Calculations on the initial uptake of tris(tert-butoxy)(hydroxy)silane with no inhibitor on bare Cu(111) versus methylated amorphous SiO2 (a model of SiOCH), with 2.8 Si-CH3 and 1.4 OH per nm² (precursor at 10 Pa) with transition-state theory on r²SCAN+rVV10 (no better than guessing on published processes) (remark: this method missed its lab check on sticking probabilities; first steps on ideal surfaces, not a film's selectivity; one patch of a glass that a learned potential made; the slab may have a lower form; this approach missed its lab check on selectivity) yield a log10[uptake rate on Cu(111) / uptake rate on SiOCH] at 150 °C of 9.9, a log10[uptake rate on Cu(111) / uptake rate on SiOCH] at 250 °C of 9.1 and a log10[uptake rate on Cu(111) / uptake rate on SiOCH] at 350 °C of 8.2.